Simulation summary

CsCl-type NiMn by LAK -> magnetic moment 2.47 Bohr magnetons per atom
Al4SiO8 [#12] by r2SCAN+D3(BJ)-ATM (remark: doubtful: it includes the strain energy of another functional's geometry) -> enthalpy of formation -3.21 eV/atom
Sc2PdAg [Fm-3m] by MACE-MPA-0 (machine-learned potential) -> enthalpy of formation -0.58 eV/atom
NiPdIn4 [#123] by DFT (LDA) -> cell volume per atom 19.7 Å³/atom